According to TPSS, an ordered RuGe0.5Si0.5(001) slab (space group P2_1) (thickness t = 14.3 Å) has a WF of 4.47 eV.
At the r²SCAN level, In-site Sn (Sn_In) (site 2 of 3) in PtIn5 (space group Fmmm) (site fraction 1/20) shows a density of electronic states g(E) within roughly 0.4 eV on either side of the Fermi level of 0.258 states/eV per atom.
According to r²SCAN, a neutral native In interstitial (In_i) in In3PAs2 (space group Cm) (36-atom simulation cell) has a computed gap between the highest occupied and lowest unoccupied levels of 0.000 eV.
At the r2SCAN+SOC level, a neutral Al vacancy defect (v_Al) in NbRu3Al2 (space group P4/mmm) (pure-element reservoirs, 24-atom supercell) shows an E_f of 4.51 eV.
According to r²SCAN, FeCoNi4 (space group P3m1) has an E_form of 0.00 eV atom⁻¹.
At the r²SCAN level, a CuPtSb(110) slab (space group F-43m) (thickness t = 10.7 Å) shows a surface formation energy of 0.93 J m-2.
According to SOGGA, Pd-site In (In_Pd) (site 3 of 3) in Pd5Sn (space group C2/m) (site fraction 1/30) has a density of electronic states g(E) within roughly 0.4 eV on either side of the Fermi level of 0.660 states/eV per atom.
According to HSE06, CaNiSi2 (space group P6_3/mmc) (remark: doubtful: it includes the strain energy of another functional's geometry) has an E_form of -0.57 eV atom⁻¹.
According to PBEsol, Bi2SbAu3F18 (space group Immm) (remark: doubtful: the cell and its end members may not have kept one structure) has an energy of mixing ΔE_mix (reference states: SbAuF6 and BiAuF6, both in space group Fm-3m) of -36.85 meV per atom.
According to rVV10, NbMoS3Se (space group Pm) has a volume of 19.8 Å³/atom.
At the MACE-MPA-0 (machine-learned potential) level, Ge-site P (P_Ge) (next to 2 Ge and 2 Sn) in ordered Sn0.5Ge0.5 (space group P-4m2) (site fraction 1/16) shows a substitution energy E_sub of 0.10 eV.
According to mTASK, a CaLa4Au5(101) slab (space group P4/mmm) (thickness t = 10.8 Å) has a WF of 2.53 eV.